| crystal | space group | system | theory | remark | result | experiment |
|---|---|---|---|---|---|---|
| ordered W0.25Mo0.75Te2 | P-6m2 | neutral tellurium vacancy (VTe) (site 2 of 4), 36 atoms per supercell, pure elements as reference | rev-vdW-DF2 | - | ΔE_f 2.33 eV | - |
| mercury(II) sulfate | Pmn21 | two-dimensional structure, number of layers: 1 | PBE+D3(BJ) | - | heat of formation -0.98 eV per atom | - |
| Mg2HgZnO4 (magnesium mercury zinc oxide) | Amm2 | (010) surface plane, slab thickness = 8.0 Å | r2SCAN meta-GGA | - | mean NN distance 1.920 Å; geometric slab thickness excluding atomic radii 7.232 Å; minimum nearest-neighbour distance 1.840 Å | - |
| Rh-Co compound RhCo | - | (001) slab, thickness ≈ 8 Å, indexed as {10-11} in the underlying hexagonal cell, Ru substituted for the outermost Co | GGA-PBE | - | net magnetization 0.42 μB/atom | - |
| WMo3SeS5Te2 | Pm | - | SevenNet-l3i5+D3(BJ) (machine-learned potential) | - | modulus of rigidity (Hill average) 20.44 GPa; VRH-averaged elastic modulus E 54.91 GPa; Γ-point frequency of the computational cell's topmost phonon branch 438.2 cm-1; formation energy referenced to the Pm phases of WMo3Se6Te2 and WMo3S6Te2 -0.621 meV/atom; Voigt-Reuss-Hill Poisson ratio ν_VRH 0.343 | - |
| indium(II) selenide | R3m | - | HSE06 hybrid DFT | - | theoretical VBM–CBM gap 1.06 eV | band gap = 1.25 eV (γ, single crystal, 298 K, PL peak energy, exfoliated multilayer flake about 20 nm thick, photoluminescence) |
| GeIn2Te4 | R-3m | two-dimensional structure, number of layers: 1 | r2SCAN+rVV10 | - | mean NN distance 2.901 Å; thickness t measured between outermost atomic centres 10.36 Å; a 4.229 Å | - |
| ordered WSe1.5Te0.5 | C2/m | - | rev-vdW-DF2 | doubtful | CBM effective mass 0.50 m₀ | - |
| CaFe2PAs | I4mm | neutral arsenic on the phosphorus site (AsP), 25 atoms per supercell, pure elements as reference | r2SCAN meta-GGA | doubtful: it includes the strain energy of another functional's geometry | ΔE_f 0.98 eV | - |
| In2AlSb3 (indium aluminum antimonide) | P3m1 | (11-20) surface plane, slab thickness = 6.8 Å | GGA-PBE | doubtful: it includes the strain energy of another functional's geometry | surface energy γ 0.43 J m-2 | - |
| SnWS3Se | P3m1 | substitutional phosphorus on the selenium site (PSe), 1 in every 4 substituted | r2SCAN+D3(BJ) | - | a 3.409 Å; length of lattice vector c 12.24 Å; mean dopant-site bond length (CN = 3) 2.436 Å; relative change in mean atomic volume -1.023 % | - |
| Fe-Co-Ni compound Fe4CoNi2 | R-3m | - | GGA-PBE | - | volume per atom 11.5 Å³/atom | - |
| AlBSb2 | R3m | (11-20) surface, 8.0 Å film | WC | - | theoretical VBM–CBM gap 0.42 eV | - |
| In3Al2GaP3As3 | Cm | (010) surface plane, slab thickness = 18.4 Å | PBE0@PBE | - | theoretical VBM–CBM gap 2.35 eV | - |
| ordered Sb2Se1.5Te1.5 | C2/m | (010) surface plane, slab thickness = 8.3 Å | GGA-PBE | - | electron affinity 3.98 eV | - |
| ordered Sn0.5Ge0.5 | R-3m | (11-20) surface plane, 6.6 Å layer with hydrogen surface passivation | r2SCAN meta-GGA | - | theoretical VBM–CBM gap 0.97 eV | - |